DFT results

Crystal & System & Functional & Remark & Result \\
\hline
second intermediate in the aqueous cleavage of the Si-Si bond of Si(OH)3-SiH3 (a cluster model of silicon) by F⁻ with NH4⁺ & 3 further explicit waters, etchant at 1 mol/L, its parts already together, associative path; at this point: with the bond broken and a new group on the center & B3LYP-D4/C-PCM & - & Si-Si distance (bond to the leaving group) 4.038 Å; Si-F distance (new bond) 1.611 Å; angle between the new bond and the bond to the leaving group 154 degrees \\
dissociation of adsorbed BN into adsorbed B and N on Al/Co-terminated CoAl(110) & - & optB88-vdW//rev-vdW-DF2 & the same calculation in rev-vdW-DF2 missed its lab check & activation barrier from the adsorbed reactant 1.50 eV \\
gas-phase DEA reaction VOCl + e⁻ → VCl⁻ + O & - & PBE0-D3(BJ)//ωB97X-D3(BJ) & not checked against measurements & thermochemical threshold energy at 0 K 5.26 eV \\
pristine W(110) & ordered monolayer of the sulfonic acid C8H18O3S (R-SO3H → RSO3* + ½ H2, R = octyl), 4.72 molecules per nm², 1 per cell & BEEF-vdW on rev-vdW-DF2 geometries & not checked against measurements & reaction energy per molecule (from the uncoated surface and the gas, negative if favourable) -2.55 eV; work function of the uncoated surface 5.07 eV \\
bare Cu(111) surface & RuO4 adsorbed on a full inhibitor layer of pivalic acid (bound by tBuCOOH → C5H9O2* + ½ H2; 3.4 per nm²), 1.48 nm² cell & rev-vdW-DF2//r²SCAN+rVV10 & not checked against measurements; the inhibitors move aside, over an unknown barrier & molecular adsorption energy (negative if bound) -2.31 eV \\
amorphous InGaZnO$_{4}$ (quenching rate = 270 K/ps) with one O atom replaced by N & at an O site originally bonded to Ga at 1.83 Å, Ga at 1.99 Å, In at 2.21 Å, In at 2.45 Å & HSE06 (relaxed in HSE06) & a learned potential made the glass; not checked against measurements, and a related check on crystals missed; the RPA puts such levels lower in energy; one site in one model; may include the glass's own relaxation & transition level below conduction band (+1/-1) 1.10 eV \\
SiOC(CH$_{3}$)(CHC(CH$_{3}$)(O)) adsorbed at the Si-terminated (111) face of CoSi$_{2}$ & - & rev-vdW-DF2 & this method missed its lab check & formation energy (against CH4(g), H2O(g), SiH4(g) and H2(g)) 3.85 eV \\
free pair of neutral zirconium and thallium atoms & lowest electronic state found & scalar-relativistic r²SCAN & - & highest occupied orbital energy (0.35 Å apart) -3.25 eV; highest occupied orbital energy (0.4 Å apart) -2.52 eV; highest occupied orbital energy (0.45 Å apart) -3.18 eV; highest occupied orbital energy (0.5 Å apart) -3.12 eV; highest occupied orbital energy (0.6 Å apart) -3.83 eV; highest occupied orbital energy (0.7 Å apart) -3.77 eV \\